Calculated properties

According to HSE06, NbVPt8 (space group Cmmm) has an E_form of -0.42 eV per atom.

At the HSE06 level, NbWV2Ge2 (space group P4mm) shows an E_form of -0.32 eV per atom.

At the mBEEF level, BaSc2Ag3 (space group P4/mmm) shows an E_form of -0.31 eV per atom.

At the PBEsol level, SnPb3CGe3 (space group P3m1) shows an E_form of 0.67 eV per atom.

At the r2SCAN level, ZrRuCu2 (space group P4/mmm) shows an E_form of -0.24 eV per atom.

According to rVV10, Zr2HfNbSe8 (space group C2/m) has an E_form of -1.15 eV per atom.

At the vdW-DF-cx level, Ti4AgC2Sb (space group P-6m2) shows an E_form of -0.64 eV per atom.

At the r2SCAN+rVV10 level, CdMnSn (space group P4/nmm) (remark: not the ground state) shows an E_form of -0.02 eV per atom.

According to r2SCAN, SrZnSb (space group C2/m) has an E_form of -0.78 eV per atom.

At the SOGGA level, CoRh2Ni3Zn6 (space group Immm) shows an E_form of -0.27 eV per atom.

At the PBEsol level, KCuS (space group P-6m2) shows an E_form of -0.72 eV per atom.

According to HSE06, ZrNbRuC (space group P-6m2) has an E_form of -0.52 eV per atom.

At the HSE06 level, Ta2NbWRu2 (space group Cmmm) shows an E_form of -0.42 eV per atom.

According to optPBE-vdW, Ti3Cu3SiGe2 (space group P-62m) has an E_form of -0.41 eV per atom.

According to LAK, PbCdSn2Te4 (space group P2/m) has an E_form of -0.28 eV per atom.

According to rVV10, Nb4Te5S3 (space group Cm) has an E_form of -0.65 eV per atom.